Computed values

Crystal  Symmetry  System  Method  Remark  Top optical phonon [cm-1]
As1 Ba4 Br1 Cl1 Rh1  No. 10  uniaxially strained by +2% along [010]  DFT-PBEsol  without LO-TO splitting  150
Ca1 Cl5 Pd1  No. 15  -  DFT-PBEsol  without LO-TO splitting  368
Cu2 Ge1 Pt3  No. 65  at the lattice parameters of Ni₃Cu₂Ge  DFT (r2SCAN)  without LO-TO splitting  344
Cd3HgZn2Te6  P3m1  at 1 GPa  hybrid DFT (HSE06)  without LO-TO splitting  193
PbGeSi6  R3m  -  DFT-PBEsol  without LO-TO splitting  463
Au1 Bi1 S2  No. 166  +0.75% (0001) biaxial strain  DFT-PBEsol  without LO-TO splitting  393
beta-MoB  No. 63  +2.4% (100) biaxial strain  DFT-PBEsol  without LO-TO splitting  647
ordered HgS₀.₅Se₀.₅  No. 26  -  PET-OMat-S+D3(BJ) (machine-learned potential)  without LO-TO splitting  254
N1 O1 Sr1 Y1  No. 123  -  MACE-MPA-0 (machine-learned potential)  without LO-TO splitting  402
Ag1 Si3 Sr1  No. 107  +1.2% (110) biaxial strain  PET-MAD-S 1.6 (machine-learned potential)  without LO-TO splitting  343
La2 Mg2 Pd1  No. 139  -  hybrid DFT (HSE06)  without LO-TO splitting  218
Na2 Pt3 Te4  No. 69  -  PET-MAD-S 1.6 (machine-learned potential)  without LO-TO splitting  203
In3GaP2Sb2  R3m  -  SevenNet-0 (machine-learned potential)  without LO-TO splitting  336
ordered Ga₀.₆Al₀.₄Bi  No. 119  -  DFT-PBEsol  without LO-TO splitting  294
Ga1 In3 N1 Sb3  No. 160  -  PET-MAD-S 1.6 (machine-learned potential)  without LO-TO splitting  519
Se3 Y2  No. 12  -  PET-OMAD-S (machine-learned potential)  without LO-TO splitting  222
Bi1 Mg1 O3  No. 148  ε_biax = +2% in the (101̄0) plane, all other strains zero  HISS  without LO-TO splitting  628
Ba4 Zn1  No. 139  -  hybrid DFT (HSE06)  without LO-TO splitting  92
rhombohedral Ca₃SiO₅  No. 160  -2.4% (101̄0) biaxial strain  PET-OMAD-S+D3(BJ) (machine-learned potential)  without LO-TO splitting  993
BaLaN  P4/nmm  -  hybrid DFT (HSE06)  doubtful: differences from other cells or methods may come from unequal k-meshes, smearings or other settings; without LO-TO splitting  383
KNbF6  Fm-3m  -  SevenNet-0 (machine-learned potential)  without LO-TO splitting  644
Hg3CdSe2Te2  R3m  on the lattice of Hg3ZnSe2Te2  PET-MAD-S 1.6 (machine-learned potential)  without LO-TO splitting  178
TiNbMo2  Fm-3m  -  PET-OMAD-S (machine-learned potential)  without LO-TO splitting  273
F2 Ni1 O2  No. 2  uniaxially strained by +2.4% along [010], zero transverse strain  r2SCAN+rVV10  without LO-TO splitting  1252